Compound & Symmetry & Functional & Calculated band-gap energy [eV] \\
\hline
Cu₄AlGa₃O₈ & P1, #1 & evGW0@PBEsol & 1.1 \\